{"formula": "titanium platinum nickel silicide (TiPt2NiSi4)", "sg": "Pm, no. 6", "case": "+2% biaxial strain in the (010) plane", "xc": "r2SCAN", "calculated energy band gap [eV]": 0.00}